Computed values

r2SCAN molecular dynamics gives the O primary knock-on atom (PKA) in GaInO4Zn (layered, Ga/Zn-ordered structure, axes b < a < c, bonded to 2 Ga and 2 Zn, 182-atom cell at 0 K, kicked about 3° off the line of one of its bonds, away from that neighbour, 62° from pointing at a bonded neighbour, 102° from the c axis, on a line that passes 1.0 Å from the O atom 4.2 Å ahead, one trajectory after a recoil of 15.7 eV) a distance between the initial and final positions of the primary knock-on atom (PKA) of 3.6 Å.